{"formula": "TmMn2O5", "sg": "Pbam", "xc": "Meep, on r2SCAN with the gap of HSE06", "polarization extinction ratio (PER) of the wire grid at 193 nm [dB]": 42.3, "WGP transmittance at 193 nm [%]": 27}
{"formula": "NaC10NF14", "sg": "P-1, triclinic", "xc": "Meep, on r2SCAN with the gap of HSE06", "polarization extinction ratio (PER) of the wire grid at 193 nm [dB]": 12.2, "WGP transmittance at 193 nm [%]": 29}
{"formula": "olivine-type LiScSiO4", "xc": "Meep, on r2SCAN with the gap of HSE06", "polarization extinction ratio (PER) of the wire grid at 193 nm [dB]": 0.0, "WGP transmittance at 193 nm [%]": 96}
{"formula": "MgMo2O4 (magnesium molybdenum oxide)", "sg": "Fd-3m, cubic", "xc": "Meep, on r2SCAN+U with the gap of HSE06", "polarization extinction ratio (PER) of the wire grid at 193 nm [dB]": 34.4, "WGP transmittance at 193 nm [%]": 19}
{"formula": "intermetallic LaY2Pd", "sg": "Pnma, orthorhombic", "xc": "Meep, on r2SCAN", "polarization extinction ratio (PER) of the wire grid at 193 nm [dB]": 7.9, "WGP transmittance at 193 nm [%]": 21}
{"formula": "In2BiTe (indium bismuth telluride)", "sg": "R-3m, rhombohedral", "xc": "Meep, on r2SCAN+rVV10", "polarization extinction ratio (PER) of the wire grid at 193 nm [dB]": 12.3, "WGP transmittance at 193 nm [%]": 25}
{"formula": "Ba2MoO4", "sg": "I4/mmm", "xc": "Meep, on r2SCAN", "polarization extinction ratio (PER) of the wire grid at 193 nm [dB]": 23.8, "WGP transmittance at 193 nm [%]": 34}
{"formula": "NaIrIn5", "sg": "P4/mmm", "xc": "Meep, on r2SCAN", "polarization extinction ratio (PER) of the wire grid at 193 nm [dB]": 7.7, "WGP transmittance at 193 nm [%]": 25}
{"formula": "In3AlAs4 (indium aluminum arsenide)", "sg": "P-43m, cubic", "case": "gap: HSE06, wavelength: 193, period: 100, width: 30, height: 300", "xc": "Meep, on r2SCAN+rVV10 with the gap of HSE06", "polarization extinction ratio (PER) of the wire grid at 193 nm [dB]": 39.8, "WGP transmittance at 193 nm [%]": 17}
{"formula": "Zn2SiS4", "sg": "I-42m", "xc": "Meep, on r2SCAN with the gap of HSE06", "polarization extinction ratio (PER) of the wire grid at 193 nm [dB]": 33.3, "WGP transmittance at 193 nm [%]": 19}
{"formula": "intermetallic YIn2Sn", "sg": "P4/mmm, tetragonal", "case": "gap: HSE06, wavelength: 193, period: 100, width: 30, height: 150", "xc": "Meep, on PBEsol", "polarization extinction ratio (PER) of the wire grid at 193 nm [dB]": 7.4, "WGP transmittance at 193 nm [%]": 28}
{"formula": "CsAuP (cesium gold phosphide)", "sg": "Cmce, orthorhombic", "xc": "Meep, on r2SCAN+rVV10 with the gap of HSE06", "polarization extinction ratio (PER) of the wire grid at 193 nm [dB]": 18.1, "WGP transmittance at 193 nm [%]": 27}
{"formula": "zinc blende GaSb", "sg": "F-43m, cubic", "xc": "Meep, on r2SCAN+rVV10 with the gap of HSE06", "polarization extinction ratio (PER) of the wire grid at 193 nm [dB]": 14.2, "WGP transmittance at 193 nm [%]": 33}
{"formula": "MgVO3 (magnesium vanadium oxide)", "sg": "Cmcm, orthorhombic", "xc": "Meep, on r2SCAN+U with the gap of HSE06", "polarization extinction ratio (PER) of the wire grid at 193 nm [dB]": 4.8, "WGP transmittance at 193 nm [%]": 72}
{"formula": "intermetallic FeCo3Al2", "sg": "P4/mmm, tetragonal", "xc": "Meep, on r2SCAN+rVV10", "polarization extinction ratio (PER) of the wire grid at 193 nm [dB]": 26.5, "WGP transmittance at 193 nm [%]": 28}